Task: estimate the r2SCAN+rVV10 on rev-vdW-DF2 geometries result for an ordered monolayer of the phosphonic acid C8H19O3P (R-PO(OH)2 → RPO3H* + H*, R = octyl, H* on a surface anion) on bare monoclinic HfO2(-111) (4.58 molecules per nm², 2 per cell) (remark: not checked against measurements; a proton has passed between the heads, so the equation gives their average form).
Answer: reaction energy per molecule (from the uncoated surface and the gas, negative if favourable) -3.52 eV

Q: What does optB88-vdW on rev-vdW-DF2 geometries give for an ordered monolayer of the phosphonic acid C12H27O3P (R-PO(OH)2 → RPO3* + H2, R = dodecyl) on clean Co(0001) (3.17 molecules/nm², 1 per cell) (remark: not checked against measurements)?
A: The reaction energy per molecule (from the uncoated surface and the gas, negative if favourable) is -2.59 eV.

Task: estimate the rev-vdW-DF2 result for an ordered monolayer of the thiol C6H6S (R-SH → RS* + H*, R = phenyl, H* on a surface anion) on α-Al₂O₃ (surface orientation (0001), no adsorbates) (2.56 molecules/nm², 1 per cell) (remark: not checked against measurements).
Answer: reaction energy per molecule (from the uncoated surface and the gas, negative if favourable) -2.19 eV and reaction energy per area (from the uncoated surface and the gas, negative if favourable) -5.6 eV/nm²

Task: estimate the optB88-vdW on rev-vdW-DF2 geometries result for an ordered monolayer of the carboxylic acid C13H26O2 (R-COOH → RCOO* + H*, R = dodecyl, H* on a surface anion) on bare anatase TiO₂(101) slab (3.45 molecules/nm², 2 per cell) (remark: not checked against measurements).
Answer: reaction energy per molecule (from the uncoated surface and the gas, negative if favourable) -2.69 eV

Q: What does rev-vdW-DF2 give for an ordered monolayer of the thiol C8H18S (R-SH → RS* + H*, R = octyl, H* on a surface anion) on bare wurtzite ZnO(10-10) (3.98 molecules per nm², 2 per cell) (remark: not checked against measurements)?
A: The reaction energy per molecule (from the uncoated surface and the gas, negative if favourable) is -2.42 eV and the reaction energy per area (from the uncoated surface and the gas, negative if favourable) is -9.6 eV/nm².

Q: What does rev-vdW-DF2 give for an ordered monolayer of the thiol C6H5F9S (R-SH → RS* + ½ H2, R = 1H,1H,2H,2H-perfluorohexyl) on clean Mo(110) (2.38 molecules/nm², 1 per cell) (remark: not checked against measurements)?
A: The reaction energy per molecule (from the uncoated surface and the gas, negative if favourable) is -2.90 eV, the reaction energy per area (from the uncoated surface and the gas, negative if favourable) is -6.9 eV/nm² and the work function of the uncoated surface is 4.83 eV.

Q: What does rev-vdW-DF2 give for an ordered monolayer of the thiol C12H23F3S (R-SH → RS* + ½ H2, R = 12,12,12-trifluorododecyl) on clean Cu(111) (4.55 molecules/nm², 1 per cell) (remark: not checked against measurements; without the metal adatoms that real thiolates bind)?
A: The reaction energy per molecule (from the uncoated surface and the gas, negative if favourable) is -2.10 eV and the reaction energy per area (from the uncoated surface and the gas, negative if favourable) is -9.6 eV/nm².

Task: estimate the rev-vdW-DF2 result for an ordered monolayer of the aminosilane C6H17NSi (O-H* + R-SiMe2(NMe2) → O-SiMe2R* + HNMe2, R = ethyl) on (0001) surface of β-Si₃N₄ with OH and NH coverages of 6.0 and 6.0 nm⁻² (2 molecules/nm², 1 per cell) (remark: not checked against measurements).
Answer: reaction energy per molecule (from the uncoated surface and the gas, negative if favourable) -1.02 eV and reaction energy per area (from the uncoated surface and the gas, negative if favourable) -2.0 eV/nm²